| formula | theory | result |
|---|---|---|
| Zr-substituted Rh(110) (one host atom replaced in the top layer) | rev-vdW-DF2 | height of Zr above the clean surface's top atoms 0.18 Å; displacement of Zr from the lattice site 0.18 Å; distance from Zr to the nearest Rh 2.68 Å; Bader charge of Zr 1.46 e; largest displacement of a host atom 0.04 Å |
| Zr in place of one Ru atom 3.0 Å below the Ru(10-10) surface | rev-vdW-DF2 | height of Zr above the clean surface's top atoms -2.97 Å; displacement of Zr from the lattice site 0.04 Å; distance from Zr to the nearest Ru 2.70 Å; Bader charge of Zr 1.42 e; largest displacement of a host atom 0.10 Å |